First-principles data

Compound & Symmetry & System & Theory & Calculated energy gap [eV] & experiment \\
\hline
tetragonal lead(II) titanate & P4mm, no. 99 & ε_[110] = +2.4%, uniaxial & WC & 1.63 & - \\
hexagonal BiVC$_2$ & P6$_3$mc, no. 186 & +2.4% isotropic strain within the (0001) plane & DFT-PBE & 0.00 & - \\
trigonal Cd$_3$Zn$_3$SSe$_5$ & P3m1, no. 156 & - & hybrid DFT (HSE06) & 1.90 & - \\
monoclinic ordered Ga$_{0.75}$Al$_{0.25}$N & Cm, no. 8 & +1% isotropic strain within the (100) plane & HSE06@PBE & 3.33 & Ga0.75Al0.25N (alloy): optical gap = 4.2 eV (film, nanostructure, 10 K, approximate absorption edge, waveguide layer in GaN quantum dot heterostructure, photoluminescence excitation) \\